Computed values

Within DFT-HSE06, phosphorus replacing nitrogen in wurtzite GaN (charge +1, spin 1/2, about C1 symmetry, nucleus: Ga with 3 N at 1.90 to 1.92 Å and 1 P at 2.29 Å, 2.29 Å from the atom with the most spin) (remark: the isotropic part lacks core polarization) is found to have a ⁶⁹Ga principal hyperfine coupling constant (smallest in magnitude) of -70.2 MHz, a middle principal value of A(⁶⁹Ga) by magnitude of -158 MHz and a ⁶⁹Ga principal hyperfine coupling constant (largest in magnitude) of -159 MHz.